Computed values

At the DFT-PBEsol level, RbSc8Cl8 (space group R-3m) shows a bulk modulus of 22 GPa.

According to DFT-r2SCAN, ScNbN2 (space group P63/mmc) has a bulk modulus of 279 GPa.